First-principles data

Ga_Hf point defect close to the interface of amorphous HfO2 on amorphous InGa3Zn2O8, interface 1, depth 1.9 Å into a-HfO2, 6 oxygen neighbors
functional: DFT-HSE06
remark: one site in one model; a metastable level; involves a charge at which the stack's own anions bond to each other; not converged with the cell's size; this method missed its lab check
trap energy E_T − E_V for the +1/0 transition, with respect to the a-InGa3Zn2O8 valence band: 2.19 eV
conduction band minimum of amorphous InGa3Zn2O8 minus the (+1/0) charge transition level: 0.67 eV
trap energy E_T − E_V for the +1/0 transition, with respect to the a-HfO2 valence band: 1.64 eV
conduction band minimum of amorphous HfO2 minus the (+1/0) charge transition level: 3.91 eV

C_O with added H near the a-Al2O3/a-InGa3Zn2O8 interface, at a depth of 5.9 Å in amorphous InGa3Zn2O8 from interface 1
functional: HISS
remark: one site in one model; a metastable level in HSE06; the glass itself may hold the carrier; the same calculation in HSE06 missed its lab check
trap energy E_T − E_V for the +2/+1 transition, with respect to the a-InGa3Zn2O8 valence band: 2.99 eV